DFT-r2SCAN predicts that Cr2B (space group I4/mcm) has an E_form of -0.22 eV atom⁻¹.
DFT-r2SCAN gives Ta2MoS6 (space group P6_3/mcm) an E_form of -1.11 eV atom⁻¹.
r2SCAN+rVV10 gives BaSc4Os2Sn (space group Cmcm) an E_form of -0.56 eV atom⁻¹.
vdW-DF-cx predicts that Ga(TeO3)(OH) (space group P2_1/m) has an E_form of -1.36 eV atom⁻¹.
DFT-PBEsol predicts that La2Tm3Ru2 (space group P-1) has an E_form of -0.30 eV atom⁻¹.
DFT-r2SCAN gives Sc7HfV7O28(CO4) (space group Fmm2) an E_form of -3.04 eV atom⁻¹.
DFT-r2SCAN gives Fe5Sn2B (space group I4/mcm) an E_form of 0.18 eV atom⁻¹.
r2SCAN+U predicts that AgV2O6 (space group P-1) has an E_form of -1.86 eV atom⁻¹.
DFT-r2SCAN predicts that Ti7C6N (space group Immm) has an E_form of -1.14 eV atom⁻¹.
HSEsol predicts that Ca5Zn12GaSb12 (space group P-31m) has an E_form of -0.45 eV atom⁻¹.
r2SCAN+rVV10 predicts that SbAsO3 (space group Cc) has an E_form of -1.37 eV atom⁻¹.
r2SCAN+rVV10 gives Zn3SeO6 (space group R-3) an E_form of -1.28 eV atom⁻¹.